Simulation summary

* low-density amorphous structure of InGaZnO4 at 5.24 grams per cubic centimetre, O atom (bonded to 3 In and 1 Ga; 2.66 Å from the defect) at interstitial H (charge +1; as a hydroxyl; nearest metals Zn at 2.4 Å, In at 2.6 Å, In at 2.9 Å, In at 3.1 Å and Ga at 3.2 Å): HSE06 on r2SCAN geometries (remark: such values missed their lab check; a learned potential made the glass) quadrupole coupling C_Q of ¹⁷O -3.23 MHz